atomic S on the N-terminated ε-TaN(10-11) surface (most favorable site, 1.2 S atoms nm⁻²) was studied in rev-vdW-DF2, where its vibrational frequency of S in the fixed host (lowest of three modes) equals 133 cm⁻¹, its vibrational frequency of S in the fixed host (middle of three modes) equals 186 cm⁻¹ and its vibrational frequency of S in the fixed host (highest of three modes) equals 334 cm⁻¹.